Simulation summary

MgPbSe<sub>2</sub> [P-3m1]; DFT-PBEsol; elastic stiffness c13 38.62 GPa; elastic stiffness c33 117.3 GPa; elastic stiffness c44 37.07 GPa; Poisson's ratio (Voigt–Reuss–Hill average) 0.283; polycrystalline longitudinal sound velocity 3.846 km s⁻¹; polycrystalline transverse sound velocity 2.116 km s⁻¹
Mg<sub>2</sub>Cd<sub>3</sub>ZnS<sub>6</sub> [P-4m2]; DFT-PBEsol; elastic stiffness c13 54.90 GPa; elastic stiffness c33 77.32 GPa; elastic stiffness c44 28.00 GPa; Poisson's ratio (Voigt–Reuss–Hill average) 0.358; polycrystalline longitudinal sound velocity 4.780 km s⁻¹; polycrystalline transverse sound velocity 2.248 km s⁻¹
CoAl<sub>3</sub> [P4/mmm]; DFT-PBEsol; elastic stiffness c13 66.10 GPa; elastic stiffness c33 157.9 GPa; elastic stiffness c44 10.30 GPa; ħω_p (directional average) 6.224 eV; ω<sub>p</sub> (basal plane) 6.245 eV; ω<sub>p</sub> ∥ c 6.183 eV
AuCu2Zn [P4/mmm]; DFT-PBEsol; elastic stiffness c13 142.6 GPa; elastic stiffness c33 185.2 GPa; elastic stiffness c44 72.02 GPa; ħω_p (directional average) 8.154 eV; ω<sub>p</sub> (basal plane) 8.358 eV; ω<sub>p</sub> ∥ c 7.730 eV
RbMgH<sub>2</sub>F [P4/mmm]; DFT (LDA); elastic stiffness c13 32.12 GPa; elastic stiffness c33 128.7 GPa; elastic stiffness c44 47.38 GPa; Poisson's ratio (Voigt–Reuss–Hill average) 0.193; polycrystalline longitudinal sound velocity 5.599 km s⁻¹; polycrystalline transverse sound velocity 3.453 km s⁻¹
Pb2SnI6 [R-3m]; rVV10; elastic stiffness c13 12.36 GPa; elastic stiffness c33 23.96 GPa; elastic stiffness c44 8.20 GPa; Poisson's ratio (Voigt–Reuss–Hill average) 0.309
Ba<sub>5</sub>Sb<sub>2</sub>OSe [P4/mmm]; AM05; elastic stiffness c13 19.21 GPa; elastic stiffness c33 69.74 GPa; elastic stiffness c44 17.44 GPa; Poisson's ratio (Voigt–Reuss–Hill average) 0.254; polycrystalline longitudinal sound velocity 3.560 km s⁻¹; polycrystalline transverse sound velocity 2.044 km s⁻¹
KMg<sub>4</sub>Bi<sub>3</sub> [P4/mmm]; DFT-PBEsol; elastic stiffness c13 10.46 GPa; elastic stiffness c33 35.41 GPa; elastic stiffness c44 0.61 GPa; Poisson's ratio (Voigt–Reuss–Hill average) 0.377
ordered Sc<sub>0.5</sub>In<sub>0.5</sub>N [P4/nmm]; DFT-PBEsol; elastic stiffness c13 131.1 GPa; elastic stiffness c33 317.5 GPa; elastic stiffness c44 135.7 GPa; Poisson's ratio (Voigt–Reuss–Hill average) 0.240; polycrystalline longitudinal sound velocity 7.375 km s⁻¹; polycrystalline transverse sound velocity 4.313 km s⁻¹
CaIrGe<sub>2</sub> [R-3m]; DFT-HSE06; elastic stiffness c13 49.44 GPa; elastic stiffness c33 85.36 GPa; elastic stiffness c44 40.66 GPa; Poisson's ratio (Voigt–Reuss–Hill average) 0.350; polycrystalline longitudinal sound velocity 3.977 km s⁻¹; polycrystalline transverse sound velocity 1.912 km s⁻¹
SrMg<sub>2</sub>SbBi [P3m1]; DFT-PBEsol; elastic stiffness c13 21.35 GPa; elastic stiffness c33 63.90 GPa; elastic stiffness c44 27.74 GPa; Poisson's ratio (Voigt–Reuss–Hill average) 0.230; polycrystalline longitudinal sound velocity 3.765 km s⁻¹; polycrystalline transverse sound velocity 2.229 km s⁻¹
MgAgVO4 [I-4]; DFT-PBEsol; elastic stiffness c13 40.39 GPa; elastic stiffness c33 65.18 GPa; elastic stiffness c44 17.55 GPa; Poisson's ratio (Voigt–Reuss–Hill average) 0.356; polycrystalline longitudinal sound velocity 4.447 km s⁻¹; polycrystalline transverse sound velocity 2.103 km s⁻¹